Computed values

When the (110) Mn2CoZn surface (space group F-43m, no. 216) (8.0 Å thick layer) is calculated with r2SCAN meta-GGA, the density of states within about 0.2 eV of the Fermi level is 0.635 states/eV per atom, the spin polarisation near the Fermi level is -33.75 % and the largest spin moment on one atom is 3.888 μB.
When LaY4Se5 (space group R-3m, no. 166) is calculated with HSEsol, the density of states within about 0.2 eV of the Fermi level is 0.455 states/eV per atom.
When the (110) HfIrCoIn surface (space group F-43m, no. 216) (6.7 Å thick layer) is calculated with PBEsol+SOC, the density of states within about 0.2 eV of the Fermi level is 0.739 states/eV per atom, the largest spin moment on one atom is 0.435 μB and the largest orbital moment on one atom, in size is 0.028 μB.
We ran DFT-LDA on a (0001) film of Ag3Sn (about 7 Å thick, with Bi for the outermost Sn) (remark: doubtful) and found that its density of states within about 0.2 eV of the Fermi level is 0.324 states/eV per atom.
When the (110) surface of HfTi4C5 (space group I4/mmm) (6.6 Å film) is calculated with GGA-PBEsol, the density of states within about 0.2 eV of the Fermi level is 0.200 states/eV per atom.
When the (001) Ca2W2N5 surface (space group C2/m, no. 12) (11.4 Å thick layer) is calculated with HSE06 hybrid DFT, the density of states within about 0.2 eV of the Fermi level is 0.173 states/eV per atom.
When the (110) Sc2NbZn surface (space group P4/mmm, no. 123) (6.5 Å thick layer) is calculated with HSE06 hybrid DFT, the density of states within about 0.2 eV of the Fermi level is 0.707 states/eV per atom.
We ran DFT-LDA on Cu2InSn (space group Pmmn, no. 59) and found that its density of states within about 0.2 eV of the Fermi level is 0.345 states/eV per atom.
We ran GGA-PBEsol on the (110) AgSn4Se5 surface (space group I4/m, no. 87) (6.5 Å thick layer) and found that its density of states within about 0.2 eV of the Fermi level is 0.363 states/eV per atom.
When the (100) MnGa3 surface (space group P42/mnm, no. 136) (15.4 Å thick layer) is calculated with GGA-PBEsol, the density of states within about 0.2 eV of the Fermi level is 0.471 states/eV per atom, the spin polarisation near the Fermi level is 26.25 % and the largest spin moment on one atom is 2.570 μB.
We ran GGA-PBEsol on the (11-20) Ta2CN surface (space group P3m1, no. 156) (8.1 Å thick layer) and found that its density of states within about 0.2 eV of the Fermi level is 0.447 states/eV per atom.
We ran r2SCAN meta-GGA on a slab model of the (100) surface of RbO2 (ca. 10 Å thick, outermost rubidium exchanged for barium) and found that its density of states within about 0.2 eV of the Fermi level is 1.821 states/eV per atom.
We ran r2SCAN meta-GGA on the (010) TiW surface (space group Cmme, no. 67) (6.8 Å thick layer) and found that its density of states within about 0.2 eV of the Fermi level is 1.629 states/eV per atom.
We ran r2SCAN meta-GGA on an ultrathin sheet of ZrTaSn2Se8 (space group P2/m, no. 10) (N = 2 layers) (remark: doubtful: the cells may differ in a second way, such as a distortion that only some of them made, so their differences needn't come from the stated change) and found that its density of states within about 0.2 eV of the Fermi level is 0.150 states/eV per atom.
When ordered Hf0.5Zr2.5In2 (space group P4/mmm, no. 123) is calculated with r2SCAN+SOC, the density of states within about 0.2 eV of the Fermi level is 0.720 states/eV per atom.
We ran r2SCAN+SOC on the (010) Hf5C4N surface (space group Immm, no. 71) (6.9 Å thick layer) and found that its density of states within about 0.2 eV of the Fermi level is 0.159 states/eV per atom.
When CaPt2GaSi (space group P4/nmm, no. 129) is calculated with r2SCAN+D3(BJ)-ATM, the density of states within about 0.2 eV of the Fermi level is 0.526 states/eV per atom.
When the (110) surface of Co3Pt5 (space group P4/mmm) (3.8 Å film) is calculated with HSE06 hybrid DFT (remark: doubtful: the cells may be in different spin or electronic states, so their differences needn't come from the stated change), the density of states within about 0.2 eV of the Fermi level is 0.413 states/eV per atom, the spin polarisation near the Fermi level is -34.02 % and the largest spin moment on one atom is 2.538 μB.
We ran OFR2 on BaPdZn2 (space group Cmcm) and found that its density of states within about 0.2 eV of the Fermi level is 0.486 states/eV per atom.
When TiHfTaSe6 (space group Cm, no. 8) is calculated with r2SCAN+D3(BJ), the density of states within about 0.2 eV of the Fermi level is 0.386 states/eV per atom.
When the (110) surface of TaCoNiAl (space group F-43m) (8.3 Å film) is calculated with HISS, the density of states within about 0.2 eV of the Fermi level is 0.521 states/eV per atom.
When the (110) surface of AgSnBi (space group I4mm) (11.9 Å film) is calculated with HISS, the density of states within about 0.2 eV of the Fermi level is 0.318 states/eV per atom.
We ran GGA-PBEsol on FePtCu2 (space group P4mm, no. 99) and found that its density of states within about 0.2 eV of the Fermi level is 0.609 states/eV per atom, its mean Fermi velocity is 4.487 10⁵ m/s, its spin polarisation near the Fermi level is -39.47 %, its shear modulus (Hill average) is 78.78 GPa, its Young's modulus (Hill average) is 208.0 GPa and its elastic constant C11 is 321.5 GPa.
We ran r2SCAN meta-GGA on TaPtCuZn (space group F-43m, no. 216) and found that its density of states within about 0.2 eV of the Fermi level is 0.306 states/eV per atom and its mean Fermi velocity is 3.069 10⁵ m/s.
When the (010) Y2Fe2CSn2 surface (space group C2/m, no. 12) (6.1 Å thick layer) is calculated with HSE06 hybrid DFT, the density of states within about 0.2 eV of the Fermi level is 0.378 states/eV per atom, the spin polarisation near the Fermi level is 27.55 % and the largest spin moment on one atom is 2.560 μB.
We ran WC on the (0001) rhombohedral EuOF surface (6.4 Å thick layer) and found that its density of states within about 0.2 eV of the Fermi level is 2.095 states/eV per atom, its spin polarisation near the Fermi level is 100 % and its largest spin moment on one atom is 6.135 μB.
We ran HSE06 hybrid DFT on the (100) Au4GaSnSb2 surface (space group I4/mmm, no. 139) (11.2 Å thick layer) and found that its density of states within about 0.2 eV of the Fermi level is 0.369 states/eV per atom.
We ran GGA-PBEsol on the (11-20) surface of Ni2In3 (space group P-3m1) (8.7 Å film) and found that its density of states within about 0.2 eV of the Fermi level is 0.482 states/eV per atom.
When LaCu2GaGe (space group P4/nmm) is calculated with HSE06 hybrid DFT, the density of states within about 0.2 eV of the Fermi level is 0.332 states/eV per atom.
When the (11-20) Nb2WTiC4 surface (space group R3m, no. 160) (4.6 Å thick layer) is calculated with HSE06 hybrid DFT, the density of states within about 0.2 eV of the Fermi level is 0.313 states/eV per atom.
When Rh3PtAl4 (space group P4/mmm, no. 123) is calculated with GGA-PBEsol, the density of states within about 0.2 eV of the Fermi level is 0.309 states/eV per atom, the shear modulus (Hill average) is 81.07 GPa, the Young's modulus (Hill average) is 215.4 GPa, the elastic constant C11 is 307.9 GPa, the elastic constant C12 is 143.5 GPa and the elastic constant C13 is 182.8 GPa.
We ran WC on a slab model of the (110) surface of Ta2AuAl (ca. 8 Å thick, outermost aluminum exchanged for tin) and found that its density of states within about 0.2 eV of the Fermi level is 0.582 states/eV per atom.